According to PET-OMat-S (machine-learned potential), BiGaO3 [R3c] has an average volume per atom of 12.6 Å³/atom.